Calculated properties

formula  symmetry  functional  calculated gap of one spin [eV]
MnRhAsO6  P-31c  HSE  4.09
LiPu<sub>4</sub>F<sub>10</sub>  P-1  HSE  8.54